Sr4CoSbO8 (space group Cmmm) by r²SCAN+U -> abs(m_spin) on Co (SOC) 2.99 μB